Simulation summary

Calculations on RuPtGeSi (P2_1, #4) (-1.5% biaxial strain in the (010) plane) with DFT (PBE) yield an E_strain of 4.762 meV atom⁻¹ and a mean in-plane stress σ∥ (positive = tensile) of -3.506 GPa.

With MS2, we obtain for Sc2LaAlO6 (R3, #146) an atomic volume of 11.5 Å^3/atom.

With DFT (PBEsol), we obtain for Al2S3 (aluminum sulfide) (R-3c, #167) a ρ of 2.921 g/cm3, an avg. NN distance rNN of 2.371 angstrom, an a of 6.023 angstrom, a unit cell dimension c of 16.30 angstrom and a mean distance d_avg of the 6 nearest atoms from the Al site of 2.408 angstrom. Measurements on it find a density of 2.36 g/cm³ (γ).

Calculations on Ba2TiSnO6 (Amm2) with HSEsol yield a calculated smallest direct gap of 4.132 eV.

Calculations on a sheet of InScSTe2 (-1% biaxial strain in its plane) with DFT (PBEsol) (remark: without LO-TO splitting) yield an ω_max(Γ) of 287 cm⁻¹.

With PET-OMat-S (machine-learned potential), we obtain for SnSi9C2 (Cm) (-3% uniaxial strain along [010]) an E_strain of 6.376 meV atom⁻¹ and a uniaxial stress (tension positive) of -3.847 GPa.

With DFT (r2SCAN), we obtain for Pt4Pd3NiSi8 (Pm, #6) (+3% biaxial strain in the (001) plane, other dimensions held) an avg. NN distance rNN of 2.427 angstrom, a distance from nickel to the closest atom in its first coordination shell of 2.376 angstrom and a first-shell Ni bond distance (max.) of 3.010 angstrom.

With DFT (PBE), we obtain for CrNiAl (Amm2, #38) a net magnetic moment μ of 0.03 Bohr magnetons per atom.

With DFT (PBEsol), we obtain for Ge5O6 (P2_1/c, #14) an effective mass of electrons of 0.61 m₀.

Calculations on ordered In0.5Sc0.5N (P3m1, #156) (+2% biaxial strain in the (0001) plane, other dimensions held) with PBE0 yield a calculated band gap Eg of 3.02 eV.

Calculations on hexagonal cadmium telluride (P6_3mc, #186) with DFT (PBEsol) yield a C33 of 72.26 GPa, a C44 of 11.82 GPa, a VRH Poisson's ratio of 0.349, a polycrystalline longitudinal elastic wave velocity vl of 3.214 km/s, a transverse elastic wave velocity in the polycrystal of 1.548 km/s and a Debye temperature (elastic) of 160.1 K. When CdTe (F-43m) is measured, the longitudinal speed of sound is 3.08 km/s. When CdTe (sphalerite, F-43m) is measured, the Debye temperature is 164 K (0 K). When CdTe (zincblende, F-43m) is measured, the Poisson's ratio is 0.41 and the transverse speed of sound is 1.7 km/s (300 K).

With PET-MAD-S 1.6 (machine-learned potential), we obtain for GeSi5 (P3m1, #156) (at 4 GPa) a lowest optical phonon frequency at Γ (imaginary shown as negative) of 57.39 cm⁻¹.

With SevenNet-l3i5 (machine-learned potential), we obtain for HfWTi2Si4 (Pm, #6) (remark: without LO-TO splitting) an ω_max(Γ) of 440 cm⁻¹.

Calculations on a sheet of ZrS2 with DFT (PBEsol) yield a valence band maximum below the vacuum level of 6.38 eV.

Calculations on CsCl-type LaZn (Pm-3m) (-2% biaxial strain in the (111) plane) with DFT (PBEsol) yield a calculated band gap Eg of 0.00 eV. In experiments on unstrained LaZn (B2, Pm-3m), the band gap is 0 eV (a metal, no gap).

With PET-OMat-S (machine-learned potential), we obtain for VCo2Pb (Fm-3m, #225) a modulus of rigidity (Hill average) of 33.80 GPa, a Young's modulus E in the Hill approximation of 94.02 GPa, a C11 of 163.3 GPa, a C12 of 133.3 GPa, a C44 of 57.70 GPa and a VRH Poisson's ratio of 0.391.